DFT results

Calculations on La3Al4Si2 [C2/m] with r2SCAN meta-GGA yield a mean Bader basin volume (La) of 24.4 Å³, a mean Bader basin volume (Al) of 16.6 Å³ and a mean Bader basin volume (Si) of 33.0 Å³.